Calculated properties

Q: What does r2SCAN give for Ge (Fd$\bar{3}$m, No. 227) ((111)[11$\bar{2}$] shear test under a steady hydrostatic tensile preload of 2 GPa, otherwise free to deform, stress and strain zeroed after preloading)?
A: The length of the most stretched Ge–Ge bond at 0% shear strain is 2.485 Å, the length of the most stretched Ge–Ge bond at 1.4% shear strain is 2.489 Å, the length of the most stretched Ge–Ge bond at 3.5% shear strain is 2.496 Å, the length of the most stretched Ge–Ge bond at 7% shear strain is 2.507 Å, the length of the most stretched Ge–Ge bond at 10.5% shear strain is 2.517 Å and the length of the most stretched Ge–Ge bond at 14% shear strain is 2.526 Å.